Crystal; Case; Theory; Remark; -2/-3 trap level above the valence band edge of 4H-SiC [eV]; -3/-4 trap level above the valence band edge of 4H-SiC [eV]
missing Si atom near the SiO2/4H-SiC(1-100) interface; 1.9 Å into the 4H-SiC from interface 1, at a site bonded to 4 C; DFT (r2SCAN); "one site in one model; one charge is only metastable; the same calculation in HSE06 missed its lab check"; 2.67; 3.27